MACE-MPA-0 (machine-learned potential) run on gersdorffite-P213 (NiAsS), neutral point defect S_Ni, 24-atom cell, μi = μi(pure element) finished: energy of formation = 1.87 eV
HSE run on PdAgO2 (C2/m, monoclinic), neutral point defect V_O (3-fold site), 24-atom cell, μi = μi(pure element) (remark: doubtful: it includes the strain energy of another functional's geometry) finished: energy of formation = 1.90 eV
optB88-vdW run on Ti6Al2N (P-3m1, trigonal), neutral point defect Al_Ti, 27-atom cell, μi = μi(pure element) (remark: doubtful: it includes the strain energy of another functional's geometry) finished: energy of formation = 0.27 eV
MACE-MPA-0 (machine-learned potential) run on Mg5Ag4Cu (P4/mmm, tetragonal), neutral point defect V_Mg (site 1 of 3), 40-atom cell, μi = μi(pure element) finished: energy of formation = 1.35 eV
HSE run on In3Al2As5 (C2/m, monoclinic), neutral point defect V_Al, 30-atom cell, μi = μi(pure element) (remark: doubtful: it includes the strain energy of another functional's geometry) finished: energy of formation = 2.04 eV
HSE run on InGa6As6Sb (Cm, monoclinic), neutral point defect As_Ga (site 6 of 6), 42-atom cell, μi = μi(pure element) (remark: doubtful: it includes the strain energy of another functional's geometry) finished: energy of formation = 2.22 eV
r²SCAN run on Cs2ThBr5I (I4mm, tetragonal), neutral point defect V_Br (3-fold site), 36-atom cell, μi = μi(pure element) finished: energy of formation = 4.15 eV
GGA-PBEsol run on Ca2Au2AsSb (P3m1, trigonal), neutral point defect Au_As, 24-atom cell, μi = μi(pure element) finished: energy of formation = 0.62 eV
PET-OMat-S (machine-learned potential) run on La2Ni3GaGe4 (P-4m2, tetragonal), neutral point defect Ge_Ni (4-fold site), 30-atom cell, μi = μi(pure element) finished: energy of formation = 0.78 eV
DFT-LDA run on NbW2MoTe8 (P3m1, trigonal), neutral point defect Nb_Te (site 4 of 8), 36-atom cell, μi = μi(pure element) (remark: doubtful: it includes the strain energy of another functional's geometry) finished: energy of formation = 3.05 eV
MACE-MPA-0 (machine-learned potential) run on HfFeB4 (Cmmm), neutral C interstitial, 24-atom cell, from the pure elements finished: energy of formation = 4.45 eV
optB88-vdW run on Mg3Zr4 (P63/m, hexagonal), neutral point defect V_Mg, Zr-rich environment, 28 atoms per supercell (remark: doubtful: it includes the strain energy of another functional's geometry) finished: energy of formation = 1.72 eV
PET-OMAD-S (machine-learned potential) run on Cd2SSe (I41/amd, tetragonal), neutral point defect Cd_i, 32-atom cell, μi = μi(pure element) finished: energy of formation = 1.66 eV
r²SCAN run on Nb2CuSn (P4/mmm, tetragonal), neutral point defect V_Nb, 32-atom cell, μi = μi(pure element) finished: energy of formation = 1.38 eV
HSE run on Y8P3S4 (C2/m, monoclinic), neutral point defect V_S (site 3 of 3), 30-atom cell, μi = μi(pure element) (remark: doubtful: it includes the strain energy of another functional's geometry) finished: energy of formation = 4.80 eV
DFT-LDA run on Co6ZrSi4 (P-6m2, hexagonal), neutral point defect V_Co (12-fold site), 33-atom cell, μi = μi(pure element) (remark: doubtful: it includes the strain energy of another functional's geometry) finished: energy of formation = 1.89 eV
r²SCAN+D3(BJ) run on NbVI6 (P-31m), neutral Li interstitial, 24-atom cell, from the pure elements finished: energy of formation = -1.97 eV
GGA-PBEsol run on Sc2ZrGa9 (P4/mmm, tetragonal), neutral point defect O_i, 24-atom cell, μi = μi(pure element) finished: energy of formation = -1.78 eV
HSE run on Ag3PtF7 (Cm, monoclinic), neutral point defect Pt_Ag (8-fold site), 33-atom cell, μi = μi(pure element) (remark: doubtful: it includes the strain energy of another functional's geometry) finished: energy of formation = 2.89 eV
SOGGA11 run on Hf2TaNbC4 (R-3m, rhombohedral), neutral point defect V_Hf, 32-atom cell, μi = μi(pure element) (remark: doubtful: it includes the strain energy of another functional's geometry) finished: energy of formation = 7.03 eV
GGA-PBEsol run on Hf3SnN2 (P63/mmc), neutral Sn vacancy, 36-atom cell, from the pure elements finished: energy of formation = 2.35 eV
GGA-PBEsol run on Sn2Ge3 (I41), neutral Ge interstitial, 30-atom cell, Sn-rich finished: energy of formation = 2.28 eV
MACE-MPA-0 (machine-learned potential) run on Sc2GeO5 (C2/c), neutral O vacancy (site 5 of 8), 48-atom cell, from the pure elements finished: energy of formation = 4.48 eV
r²SCAN+SOC run on Sc5Ir3 (P63/mcm, hexagonal), neutral point defect Sc_Ir, Sc-rich environment, 32 atoms per supercell (remark: doubtful: it includes the strain energy of another functional's geometry) finished: energy of formation = 1.04 eV